{"formula": "Sn₇Ti₁₀", "sg": "No. 162", "case": "(112̄0)-oriented surface, 8.1 Å slab", "xc": "r2SCAN", "specific surface energy [J m⁻²]": 1.63}
{"formula": "Cu₂SrBa₃Si₄O₁₄", "sg": "No. 8", "xc": "r2SCAN", "arithmetic mean of the Voigt and Reuss shear moduli [GPa]": 43.79, "isotropic Young's modulus in the Voigt–Reuss–Hill (VRH) scheme [GPa]": 113.6, "largest local spin magnetic moment μ_spin [μ_B]": 0.700, "excess enthalpy over a mechanical mixture of P4̄21m Ba₂CuSi₂O₇ and P4̄21m Sr₂CuSi₂O₇ [meV atom⁻¹]": -0.610, "Voigt-Reuss-Hill Poisson ratio ν_VRH": 0.297, "vL (polycrystal) [km/s]": 5.827}
{"formula": "pyroxene-type GaBiO₃", "case": "Zr incorporated on the Bi sublattice, 1 in every 8 substituted", "xc": "r2SCAN", "total spin moment ms of the cell [μ_B]": 1, "largest local spin magnetic moment μ_spin [μ_B]": 0.118}
{"formula": "SrRh6As4", "sg": "P-6m2", "case": "neutral As-on-Rh antisite (12-fold site), 33-atom cell, from the pure elements", "xc": "HSE06", "remark": "doubtful: it includes the strain energy of another functional's geometry", "formation energy E_f [eV]": 2.73}
{"formula": "Sc3Zr", "sg": "Pmmn", "xc": "OFR2", "mean density of states in a window of roughly ±0.4 eV centred on EF [states/eV per atom]": 1.510}
{"formula": "3R-moly disulfide", "case": "Rh incorporated on the Mo sublattice, doped with 7.69% rhodium", "xc": "HISS", "calculated largest eigenvalue gap in the neighborhood of the Fermi level [eV]": 1.141, "calculated ε(lowest unoccupied) − ε(highest occupied) [eV]": 1.141, "total spin moment ms of the cell [μ_B]": 3, "largest local spin magnetic moment μ_spin [μ_B]": 0.456}
{"formula": "SnNi₂Zr", "sg": "No. 194", "case": "(112̄0)-oriented surface, 10.6 Å slab", "xc": "LDA", "workfunction [eV]": 4.63}
{"formula": "NiIr₄", "sg": "No. 12", "xc": "r2SCAN", "total magnetic moment per atom [μB/atom]": 0.15}